First-principles data

| Compound | System | Method | Remark | Solute binding energy at the most stable site relative to a substitutional site in bulk Mo, negative if bound [eV] |
|---|---|---|---|---|
| F at the [1-10] Σ11 (113) symmetric tilt grain boundary in bcc Mo | one solute atom per 0.99 nm² | DFT (PBEsol) | the same calculation in r2SCAN missed its lab check | -2.60 |